Computed values

crystal; symmetry; system; method; remark; result
initially bare rutile GeO2(110), after adsorbing 8.4 HF per nm²; -; 1.07 nm² cell; r2SCAN+rVV10; sensitive to the slab's thickness; "avg. Bader partial charge prior to modification, surface O binding 1 added H -1.23 e; mean net atomic charge (Bader) after modification, surface O with 1 added H neighbors -1.27 e; avg. O-Ge back bond length, surface before modification, intact bonds, surface O with 1 added H 1.787 Å; post-modification average O–Ge back-bond distance (unbroken bonds) at surface O sites with 1 added H 1.904 Å"
activated complex for oxygen diffusion into the (110) face of tungsten; -; the most weakly bound atom of an adsorbed layer of 5.3 O atoms/nm² (3 per cell), with the others left on the surface, between its most stable site on the surface and that up to 2.15 Å deep; rev-vdW-DF2; the saddle leads to a state with another adatom moved; "smaller of the two oxygen normal-mode frequencies transverse to the reaction path with the host immobilized 557 cm^-1; vibrational wavenumber of O in the frozen host (upper of two modes normal to the path) 622 cm^-1"
reaction MoO2(acac)2* → MoO2(CH3C(O)CC(CH3)O)(acac)* + H* on Mo(110) precovered with 3.4 C2H5 per nm²; -; 1.75 nm² cell, acac: acetylacetonate; harmonic transition-state theory on optB88-vdW//rev-vdW-DF2; "the same calculation in rev-vdW-DF2 missed its lab check on clean surfaces' barriers; may be too fast, as any rise to the separated fragments isn't counted"; "log10 k_fwd (s⁻¹) at 200 °C 6.0; log10 k_fwd (s⁻¹) at 300 °C 7.3; log10 k_fwd (s⁻¹) at 400 °C 8.2; log10 of the unblocked reaction probability per gas-surface encounter at 300 °C (no blocking by the layer) 0.0"
monoclinic HfO2; -; W-Lu pair (W_Hf–Lu_Hf), charge +1, atom: W with 7 O at 1.86 to 2.21 Å, part of the defect; PBEsol ΔSCF on r2SCAN geometries; such values missed their lab check, which had only other elements; W 4f binding energy minus that of tungsten substituting for hafnium in charge state +2 -0.27 eV
InGaZnO4 (indium gallium zinc oxide); P2/m; W-Mg pair (W_In–Mg_Zn), Ga and Zn ordered in rows, charge +2, spin 1/2, on the In site with 6 O at a mean 2.19 Å, about C1 symmetry, nucleus: In with 6 O at 2.13 to 2.29 Å, 3.35 Å from the atom with the most spin, mean of 2 alike; DD-PBE0 on HSE06 geometries; sensitive to the k-mesh; "NQCC of ¹¹⁵In 166 MHz; net unpaired spin inside the atomic Voronoi polyhedron 0.015 electrons"
P in-diffusion at the Si/Ti-terminated C54-TiSi2(131) surface; -; axes a < b < c, 1.4 P atoms/nm², from its most stable site up to 2.15 Å deep to that 2.15 to 4.3 Å deep; BEEF-vdW on rescaled rev-vdW-DF2 geometries; "not checked against measurements; a host atom moved far off its site; metastable, as a structure with a displaced host atom lies over 1 eV lower; the saddle leads to a state with a displaced host atom; not the effective barrier, as the route passes a lower minimum that would trap the atom"; energy of the saddle point relative to the starting site, without zero-point energy 0.49 eV
interstitial hydrogen close to the interface between pseudomorphic Al0.5Ga0.5N and GaN(0001); -; 2.6 Å into the Al0.5Ga0.5N from interface 2, the N face, (000-1), of GaN against Al0.5Ga0.5N, bonded to 1 Ga + 1 N at charge +1, bonded to 1 Al + 2 Ga at charge -1; TASK; "one site in one model; the same calculation in HSE06 missed its lab check"; U_eff = E(q+1) + E(q−1) − 2E(q) at q = 0 -2.00 eV
In-Ga-Zn oxide (amorphous, 1:3:6 metal atomic ratio); -; "O atom (bonded to 1 Ga and 2 Zn; to 1 Ga and 3 Zn without the defect; 2.75 Å from the defect) at an O vacancy with one H 3.7 Å away (charge -1; as H on metal; the missing O was bonded to 1 Ga and 3 Zn; the metals nearest to the vacant site are Ga at 1.3 Å, Ga at 1.7 Å, Zn at 2.3 Å, Zn at 3.3 Å and Zn at 3.4 Å)"; HSE06 on r2SCAN geometries; "such values missed their lab check; a learned potential made the glass; metals trap two of the electrons, and in HSE06 such forms are almost never as stable as charge +1"; C_Q(¹⁷O) 6.04 MHz